Calculated properties

wurtzite AlN, carbon–boron complex (C_N–B_Al), q = 0, point group C1, approximately Cs / HSE06 at r2SCAN's lattice / B-C bond distance at the defect site: 1.651 Å
4H-SiC (P6₃mc, #186), gallium–boron complex (Ga_Si–B_Si), 4H, q = 0, C1 defect symmetry / r2SCAN / minimum B-C bond distance at the defect in the 96-site cell with one k-point: 1.635 Å / net integrated spin magnetization: 0 μB